Calculated properties

dehydrated amorphous SiO2 with strained, exposed Si sites and 1.4 free OH/nm², C atom (bonded to 2 H and 2 C; C-C 1.52 to 1.53 Å; one of 2 alike) of intact adsorbed HexSH, 0.69 nm⁻² coverage; r2SCAN+rVV10 (remark: one small patch, and a learned potential made the glass; the surface is metastable, as it has a lower form); C-H bond distance 1.10 Å; vertical distance above the highest heavy atom of the adsorbate-free surface 0.4 Å